LiFeO2 (Cccm) by r2SCAN → density ρ 4.41 g/cm^3, cohesive energy Ec 4.87 eV per atom; vs lab value: LiFeO2 (cubic, Fm-3m): density = 4.368 g/cm³ (single crystal)
monoclinic NiRhO(AsO4) (C2/c, #15) by r2SCAN → theoretical VBM–CBM gap 0.64 eV
monoclinic Zn2Mn3CrO8 (C2/m, #12) by r2SCAN+rVV10 → density ρ 5.40 g/cm^3, energy relative to the most stable decomposition products 31 meV/atom, cohesive energy Ec 4.95 eV per atom, DOS at EF 0.03 per eV per atom
orthorhombic Li4GeSe4 (Fmm2, #42) by r2SCAN → total magnetic moment per atom 0.00 μ_B/atom